DFT-LDA predicts that orthorhombic Al$_2$Mg$_3$Co$_6$Si (No. 71) has a theoretical bandgap energy of 0.0 eV.